According to DFT-LDA, GaInCd3GeO8 (space group Cm, No. 8) has a mean atomic volume of 12.5 Å3/atom.